When AgCuSnTe3 (P2_1/m) is calculated with PBEsol, the DOS within ~0.4 eV of EF is 0.462 states/eV per atom.

When La2Pt4Ga3Si (C222) is calculated with SCAN+rVV10, the DOS within ~0.4 eV of EF is 0.470 states/eV per atom.

When NaCu4S4 (P-3m1) is calculated with CHGNet 0.3.0 (machine-learned potential), the mean atomic volume is 17.0 Å3/atom.

We ran HSE06 on a lead atom occupying an iron lattice site (Pb_{Fe}) in KFeO2 (I-42d) (1-in-8 replacement) and found that its a-axis lattice constant is 5.647 Å, its c lattice constant is 8.348 Å, its average bond length at the dopant site (4 nearest neighbors) is 2.186 Å and its change in cell volume per atom is 4.469 %.